DFT results

1. bond scission of adsorbed CNH2 that gives CNH* and H* on ruthenium (0001): r2SCAN+rVV10//rev-vdW-DF2 (remark: the same calculation in rev-vdW-DF2 missed its lab check) forward barrier Ea,fwd, referenced to the adsorbed reactant 1.25 eV
2. reaction Mo(N(CH3)2)4* → Mo(N(CH3)2)3* + N(CH3)2* on Mo(110) precovered with 4.6 NH per nm², surface cell area 1.75 nm²: rev-vdW-DF2 (remark: this method missed its lab check on clean surfaces' barriers) forward barrier Ea,fwd, referenced to the adsorbed reactant 0.02 eV, transition-state energy referenced to the vapor-phase reactant -2.89 eV, ΔETS relative to the clean surface (gas-phase reference for both) 1.06 eV